Calculated properties

The reaction [C8H17O3P]H* + Hf(NMe2)4 → [C8H17O3P]Hf(NMe2)3* + HNMe2 (Hf(NMe2)4 = tetrakis(dimethylamido)hafnium) at a full inhibitor layer of octylphosphonic acid (bound by OctPO3H2 + OH* → PC8H18O3* + H2O; 4.1 per nm²), less one molecule per cell, on amorphous SiO2 with 4.1 OH per nm² (1.45 nm² cell, gas at 10 Pa) was studied in transition-state theory on HSE06-D3(BJ)//r²SCAN+rVV10 (remark: not checked against measurements; a higher saddle may lie on the way; an unconfirmed saddle; one patch of a glass that a learned potential made; the reference layer relaxed to a lower form; the slab has a lower form; with estimated vibrations), where its Arrhenius activation energy for reaction from the adsorbed state (250 °C) equals 0.45 eV, its log10(k/s⁻¹) from the adsorbed state at 250 °C equals 7.9, its log10 of the reverse rate constant in s⁻¹ at 250 °C equals 3.1 and its log10 of the reaction probability at 250 °C equals -4.4. The reaction O-H* + MoO2Cl2 → O-MoO2Cl* + HCl at a full inhibitor layer of (dimethylamino)trimethylsilane (bound by SiMe3(NMe2) + H* → SiC3H9* + C2H7N; 3.1 per nm²), less one molecule per cell, on surface-hydroxylated (-111)-oriented monoclinic HfO2 carrying 2.3 terminally bound and 2.3 bridged OH per nm² (1.31 nm² surface unit cell) was studied in r²SCAN+rVV10 (remark: the reference layer relaxed to a lower form), where its d(H–Cl) of the reacting pair at the TS equals 1.40 Å, its d(Mo–O) of the reacting pair at the TS equals 2.10 Å, its d(O–H) of the reacting pair at the TS equals 1.44 Å and its d(Mo–Cl) of the reacting pair at the TS equals 3.38 Å. The reaction [C6H5N]H* + Zr(NMe2)4 → [C6H5N]Zr(NMe2)3* + HNMe2 (Zr(NMe2)4 = tetrakis(dimethylamido)zirconium) at a full inhibitor layer of aniline (bound by aniline → C6H6N* + ½ H2; 2.7 per nm²) on bare W(110) slab (1.48 nm² surface unit cell) was studied in rev-vdW-DF2//r²SCAN+rVV10 (remark: not checked against measurements), where its TS energy relative to separated reactants equals 0.19 eV, its transition-state energy relative to the adsorbed state equals 1.04 eV, its E(adsorbed products) − E(separated reactants) equals -0.77 eV and its ΔE_rxn (separated reactants → separated products) equals -0.44 eV. Within transition-state theory on optB88-vdW//r²SCAN+rVV10, (cyclopentadienyl)tris(dimethylamido)hafnium adsorbed on a full inhibitor layer of (dimethylamino)dimethyl(octyl)silane (bound by SiMe2(nOct)(NMe2) → SiC12H28N* + ½ H2; 1.9 per nm²), less one molecule per cell, on bare Ru(0001) slab (in-plane cell area 1.57 nm², pressure of the gas 10 Pa) (remark: not checked against measurements; a better pose may have been missed; the inhibitors move aside, over an unknown barrier; the reference layer relaxed to a lower form; with estimated vibrations) is found to have a base-10 logarithm of the equilibrium fractional coverage of the intact adsorbate at 250 °C, without reactions of -1.9.